First-principles data

GaAlP2 (P-4m2), neutral Al-on-Ga antisite, 32-atom cell, from the pure elements by PET-OMat-S (machine-learned potential) → defect formation enthalpy ΔHf -0.4 eV
TiGeSi, slab model of the (010) surface, thickness t ≈ 9 Å (ordered-cell indices), Pd substitution at the outermost Ge sites by r2SCAN → calculated Eg 0.0 eV